rhombohedral AlMg$_{3}$Y$_{4}$ (R-3m)
functional: r²SCAN
formation energy per atom: -0.21 eV per atom

monoclinic Al$_{2}$Au$_{8}$Zn (C2/m)
functional: r²SCAN
formation energy per atom: -0.19 eV per atom

monoclinic C$_{12}$H$_{12}$Cl$_{2}$N$_{4}$O$_{4}$Pd (Cc)
functional: r²SCAN+rVV10
formation energy per atom: -0.18 eV per atom

monoclinic ordered Sn$_{0.5}$Ge$_{0.5}$I$_{2}$ (P2/m)
functional: r²SCAN+rVV10
formation energy per atom: -0.41 eV per atom

orthorhombic Ga$_{4}$Pd$_{3}$Zr$_{2}$ (Cmce)
functional: r²SCAN
formation energy per atom: -0.70 eV per atom

Ca2ZnAl (P4/mmm)
functional: r²SCAN
formation energy per atom: -0.22 eV per atom

RbPbPmCl6 (P-31c)
functional: r²SCAN+rVV10
formation energy per atom: -2.17 eV per atom

Cr4InGeN2 (P-6m2)
functional: r²SCAN
formation energy per atom: -0.35 eV per atom